Computed values

r2SCANh gives NbCd8GaSn4Ge2P16 (space group I-4) (no spin) a computed VBM–CBM gap of 1.27 eV.
r2SCAN+U predicts that Ruddlesden-Popper Cr2O7Sr3 (remark: the magnetic order is undecided) has a total magnetic moment per atom of 0.00 μB/atom.
HSE06 gives triclinic AgCr7Mn16O32 (space group P-1) a density ρ of 5.06 g/cm^3 and a decomposition energy (negative if stable) of 47 meV atom⁻¹.
r2SCAN predicts that the tetragonal CdGe2Pt7(116) surface (space group I4/mmm) has a work function φ of 5.16 eV.
the study of a defect (r2SCAN+rVV10, against HSE06's band edges) predicts that the point defect O(i) in tetragonal AgCuGaInTe4 (space group I-4) has a defect formation energy at mid-gap under the most favorable growth conditions of 2.06 eV and a midgap interstitial formation energy E_form relative to the elemental phase of -0.77 eV.
r2SCAN+rVV10 predicts that the monoclinic As2CsNi2(001) surface (space group C2/m) (spin-restricted) has a γ_surf of 0.47 J m⁻².
r2SCAN predicts that tetragonal B2Ti3 (space group P4/mbm) has a shear modulus of 137 GPa and a Young's modulus E of 327 GPa.
r2SCAN gives the (111) surface of La8MnIr24Ga15 (space group Cmm2) a γ_surf of 1.72 J m⁻².
r2SCAN gives orthorhombic GaHf3N (space group Cmcm) an atomic volume of 16.3 Å³ per atom.
HSEsol predicts that tetragonal Cd7Hg16Mg8PbS32 (space group I-42m) has a total magnetic moment per atom of 0.00 μB/atom.
r2SCAN predicts that cubic S4Sc2Zn (space group Fd-3m) has a minimum site-exchange energy of two unlike atoms of 1.62 eV.
r2SCAN predicts that tetragonal Co5Fe3 (space group P4/mmm) has an atomic volume of 11.3 Å³ per atom.
r2SCAN gives triclinic C16O48Ti7V (space group P-1) (remark: the magnetic order is undecided) a maximum magnetic moment on an individual atom of 0.82 μB, a magnetization of 0.01 T and an energetic preference for ferromagnetism over the lowest-lying alternative ordering of 0.0 meV per magnetic atom.
r2SCAN+rVV10 gives orthorhombic Ag2Sn3Sr2 (space group Cmcm) a formation energy per atom of -0.52 eV atom⁻¹.
r2SCAN predicts that tetragonal AlBrO3Sr2 (space group P4/nmm) has an atomic volume of 16.4 Å³ per atom.
the study of a defect (r2SCAN, against HSE06's band edges) predicts that the point defect Li(Cd) in monoclinic CdCu2GeS3Te (space group Cm) has a defect formation energy at mid-gap under the most favorable growth conditions of 0.25 eV and a defect formation energy at mid-gap on the lowest-energy site under the most favorable growth conditions of 0.25 eV.
r2SCAN gives layered lithium niobite a hydrogenic acceptor binding energy of 62.5 meV, an acceptor Bohr radius of 8.1 Å and a static dielectric constant for point-charge screening of 14.2.
r2SCAN+rVV10 gives sodalite-type tetracalcium trialuminate a total magnetic moment per atom of 0.00 μB/atom.
r2SCAN predicts that Ba24Cr7O44(SO4) (space group Cm) has a total magnetic moment per atom of 0.00 μB/atom.
r2SCAN+rVV10 gives the (100) surface of Ag2CdGeTe2S2 (space group C2) (remark: may be polar) a γ_surf of 0.89 J m⁻².
r2SCAN gives Ag16BiMg7O32 (space group I-4) a total magnetic moment per atom of 0.00 μB/atom.
r2SCAN+rVV10 gives the point defect Va(Tl)⁰ in monoclinic HoSe3Tl3 (space group P21/m) (in the thallium-rich limit) a defect formation energy of 1.37 eV.
perturbation theory for the dielectric response (r2SCAN) predicts that orthorhombic HfO4Sn (space group Cmmm) has an optical dielectric constant entering the Fröhlich polaron model of 4.17.
r2SCAN predicts that orthorhombic IrO16Ru7 (space group Immm) has a shear modulus of 108 GPa and a Young's modulus E of 286 GPa.